First-principles data

| Compound | Method | Result |
|---|---|---|
| orthorhombic CsO(011)/cubic SrTiO₃(100) interface, fit 2 | r2SCAN+rVV10 with HSE06 band edges | barrier height for holes going from CsO to SrTiO₃ 2.57 eV; barrier height for electrons going from SrTiO₃ to CsO 2.46 eV |
| tetragonal AlGaAs₂(100) [zincblende (110)]/trigonal HfS₂(0001) interface | r2SCAN+rVV10 with HSE06 band edges | barrier height for holes going from AlGaAs₂ to HfS₂ 1.18 eV; barrier height for electrons going from HfS₂ to AlGaAs₂ 1.09 eV |